formula & symmetry & system & theory & remark & result & measured \\
\hline
Cu3Ti-type Cu$_{3}$Sn & - & +1.2% shear deformation between [100] and [010] & SevenNet-0 (machine-learned potential) & - & E$_{strain}$ 0.164 meV/atom; shearing stress 0.301 GPa & - \\
Cu2ZnSiSSe3 & P1 & - & HSE & - & E − E(Cm order, 67% unlike pairs) -8.241 meV/atom & - \\
CrF$_{6}$Mn & R$\bar{3}$ & - & r²SCAN & - & average volume per atom 11.9 Å³ per atom & - \\
Cd$_{3}$Mg$_{2}$S$_{3}$Se$_{2}$ & Imm2 & - & r²SCAN & - & hole conductivity effective mass (directional harmonic mean) 0.541 m0 & - \\
hexagonal TeZn & P6$_{3}$mc & - & WC & - & hole conductivity effective mass (directional harmonic mean) 0.220 m0 & TeZn (zincblende, F-43m): hole mass 0.65 m_e \\
RhPtNiGa & F-43m & +2.25% biaxial strain in the (110) plane & PET-OMat-S (machine-learned potential) & - & average volume per atom 14.0 Å³ per atom & - \\
AlCoNbRu & F$\bar{4}$3m & - & GGA-PBEsol & - & magnetic moment per atom 0.24 Bohr magnetons per atom & - \\
Al & R$\bar{3}$m & - & r²SCAN & - & second-order elastic constant C$_{13}$ 61.74 GPa; second-order elastic constant C$_{33}$ 154.3 GPa; second-order elastic constant C$_{44}$ 26.42 GPa; ν$_{VRH}$ 0.330; longitudinal sound speed in the polycrystalline material 6.984 km s⁻¹; transverse acoustic velocity v$_{T}$ in polycrystalline form 3.520 km s⁻¹ & Al (Fm-3m): Poisson's ratio 0.345 (293 K, isotropic aggregate), transverse speed of sound 3040 m/s (298 K, rolled); Al (phase not stated): longitudinal speed of sound 6.42 km/s (298 K, orientation average) \\
Al$_{4}$Co$_{2}$CuMo & R$\bar{3}$m & - & r²SCAN-L & - & electronic density of states near the Fermi level (within about 0.2 eV) 0.740 states/eV per atom & - \\
Cd3HgSe4 & Pmm2 & - & GGA-PBEsol & doubtful: the gap is so narrow that the bands may be crossed or inverted & calculated VBM–CBM gap 0.06 eV & - \\
Cs$_{3}$RbS$_{2}$ & P$\bar{4}$m2 & - & optB88-vdW & - & CBM effective mass 0.34 m0 & - \\
AlCu$_{3}$Pt$_{4}$ & I4/mmm & +1% biaxial strain parallel to (001) & OFR2 & - & electronic density of states near the Fermi level (within about 0.2 eV) 0.371 states/eV per atom & - \\
GeLaRu & P4/nmm & - & HSE & - & calculated VBM–CBM gap 0.00 eV & - \\
CoO$_{4}$V & P2/c & - & HSE & - & calculated minimum direct band gap 1.755 eV & - \\
C$_{12}$H$_{14}$Cl$_{2}$N$_{2}$O$_{8}$ & P$\bar{1}$ & - & r²SCAN+D3(BJ) & - & formation energy per atom -0.14 eV atom⁻¹ & - \\
AgAuCo$_{4}$Zr$_{6}$ & I4/mmm & - & r²SCAN & - & electronic density of states near the Fermi level (within about 0.4 eV) 1.090 states/eV per atom & - \\